DFT results

Compound & Space group & Method & Result \\
\hline
ZnReF6 & R-3 & r2SCAN meta-GGA & crystal density 5.85 g/cm3; energy above the convex hull of competing phases -31 meV per atom; cohesive energy (E$_{coh}$) 4.21 eV/atom \\
cubic CaSm$_3$N & No. 221 & DFT (PBEsol) & PBEsol E$_g$ of the non-f bands at the Hubbard-I valence 0.0 eV \\
hexagonal UCuSn & No. 194 & r2SCAN meta-GGA & volume per atom 22.7 A^3/atom \\
hexagonal Zr$_3$OsPt$_2$Sn$_3$ & No. 189 & DFT (PBE) & heat of formation -0.70 eV/atom \\